Computed values

amorphous In-Ga-Zn oxide (In:Ga:Zn = 1:1:2), O atom (bonded to 2 Ga and 1 Zn; to 1 In, 1 Ga and 2 Zn without the defect; 1.93 Å from the defect) at an O vacancy (charge +2; the missing O was bonded to 1 In and 2 Ga; nearest metals Ga at 1.8 Å, In at 2.4 Å, Ga at 2.7 Å, Ga at 3.2 Å and In at 3.6 Å) / r2SCAN (remark: not checked against measurements; a learned potential made the glass; without the cell's charged background, about 0.2 eV higher per unit of positive charge; with the core hole its sign may differ) / initial-state O 1s core-level binding energy shift relative to the O average in the defect-free film 0.90 eV / initial-state O 1s core-level binding energy shift relative to the same atom in the defect-free structure 0.46 eV
amorphous InGaZnO4 with a low mass density of 4.75 g cm⁻³, O atom (bonded to 2 Ga and 1 Zn; 2.76 Å from the defect) at an O vacancy holding one H (charge -1; as H on metal; the missing O was bonded to 2 In, 1 Ga and 1 Zn; nearest metals In at 1.7 Å, Ga at 2.0 Å, In at 2.4 Å, Zn at 2.7 Å and Zn at 3.4 Å) / r2SCAN (remark: not checked against measurements; a learned potential made the glass; it may ionize in a larger cell; metals trap two of the electrons, and in HSE06 such forms are almost never as stable as charge +1; without the cell's charged background, about 0.2 eV higher per unit of positive charge; with the core hole its sign may differ) / initial-state O 1s core-level binding energy shift relative to the O average in the defect-free film 0.20 eV / initial-state O 1s core-level binding energy shift relative to the same atom in the defect-free structure 0.08 eV
amorphous In-Ga-Zn oxide (In:Ga:Zn = 1:3:6), O atom (bonded to 1 In and 3 Zn; 2.70 Å from the defect) at an O vacancy holding one H (charge +1; as H on metal; the missing O was bonded to 3 In and 1 Zn; nearest metals In at 2.2 Å, In at 2.5 Å, Zn at 2.5 Å, In at 2.5 Å and In at 3.0 Å) / r2SCAN (remark: not checked against measurements; a learned potential made the glass; without the cell's charged background, about 0.2 eV higher per unit of positive charge; with the core hole its sign may differ) / initial-state O 1s core-level binding energy shift relative to the O average in the defect-free film 0.60 eV / initial-state O 1s core-level binding energy shift relative to the same atom in the defect-free structure 0.32 eV
amorphous Ga-Zn oxide (Ga:Zn = 1:2), O atom (bonded to 2 Ga and 1 Zn; 2.29 Å from the defect) at an O vacancy (charge +2; the missing O was bonded to 3 Zn; nearest metals Zn at 1.8 Å, Zn at 1.9 Å, Ga at 3.0 Å, Ga at 3.1 Å and Ga at 3.2 Å) / r2SCAN (remark: not checked against measurements; a learned potential made the glass; includes a lasting rearrangement of the glass; without the cell's charged background, about 0.2 eV higher per unit of positive charge; with the core hole its sign may differ) / initial-state O 1s core-level binding energy shift relative to the O average in the defect-free film 0.64 eV / initial-state O 1s core-level binding energy shift relative to the same atom in the defect-free structure 0.44 eV
amorphous phase of In-Ga-Zn-O with 2:3:1 cation stoichiometry, O atom (bonded to 3 Ga; 2.76 Å from the defect) at an O vacancy holding two H (charge +2; as one H on metal and a hydroxyl; the missing O was bonded to 1 In, 2 Ga and 1 Zn; nearest metals Ga at 1.8 Å, Ga at 2.3 Å, In at 2.4 Å, Zn at 2.8 Å and Ga at 3.4 Å) / r2SCAN (remark: not checked against measurements; a learned potential made the glass; without the cell's charged background, about 0.2 eV higher per unit of positive charge; with the core hole its sign may differ) / initial-state O 1s core-level binding energy shift relative to the O average in the defect-free film 0.73 eV / initial-state O 1s core-level binding energy shift relative to the same atom in the defect-free structure 0.26 eV
amorphous In-Ga-Zn oxide (In:Ga:Zn = 4:1:1), O atom (bonded to 3 In; 2.88 Å from the defect) at interstitial H (charge -1; as H on metal; nearest metals In at 1.8 Å, In at 3.1 Å, In at 3.4 Å, In at 3.5 Å and In at 3.5 Å) / r2SCAN (remark: not checked against measurements; a learned potential made the glass; usually not the lowest form at this charge; without the cell's charged background, about 0.2 eV higher per unit of positive charge; with the core hole its sign may differ) / initial-state O 1s core-level binding energy shift relative to the O average in the defect-free film -0.62 eV / initial-state O 1s core-level binding energy shift relative to the same atom in the defect-free structure -0.11 eV
amorphous In-Ga oxide (In:Ga = 2:1), O atom (bonded to 1 In and 3 Ga; 3.78 Å from the defect) at interstitial H (charge -1; as H on metal; nearest metals In at 1.8 Å, In at 1.8 Å, Ga at 3.0 Å, Ga at 3.1 Å and In at 3.3 Å) / r2SCAN (remark: not checked against measurements; a learned potential made the glass; usually not the lowest form at this charge; without the cell's charged background, about 0.2 eV higher per unit of positive charge; with the core hole its sign may differ) / initial-state O 1s core-level binding energy shift relative to the O average in the defect-free film 1.26 eV / initial-state O 1s core-level binding energy shift relative to the same atom in the defect-free structure 0.07 eV
a-InZnO (In:Zn = 2:1), O atom (bonded to 4 In; 2.78 Å from the defect) at an O vacancy holding two H (charge 0; as two H on metals; the missing O was bonded to 4 In; nearest metals In at 1.9 Å, In at 2.1 Å, In at 2.4 Å, In at 2.6 Å and In at 3.4 Å) / r2SCAN (remark: not checked against measurements; a learned potential made the glass; with the core hole its sign may differ) / initial-state O 1s core-level binding energy shift relative to the O average in the defect-free film 0.28 eV / initial-state O 1s core-level binding energy shift relative to the same atom in the defect-free structure 0.03 eV